{"formula": "Zr2VC3", "sg": "P-3m1", "xc": "DFT-PBEsol", "DOS within ~0.2 eV of EF [states/eV per atom]": 0.405, "Hill shear modulus [GPa]": 179.1, "VRH Young's modulus [GPa]": 436.1, "elastic stiffness c11 [GPa]": 482.3, "elastic stiffness c12 [GPa]": 135.4, "elastic stiffness c13 [GPa]": 150.3}
{"formula": "Ni3Ga2Al", "sg": "P4/mmm", "xc": "mBEEF", "mean atomic volume [Å3/atom]": 11.7}
{"formula": "Cs3KGaI5", "sg": "P1", "xc": "DFT (r2SCAN)", "E_form [eV per atom]": -1.56}
{"formula": "Sc2InAl3Sb6", "sg": "Pm", "xc": "r2SCAN+SOC", "DOS within ~0.4 eV of EF [states/eV per atom]": 0.355}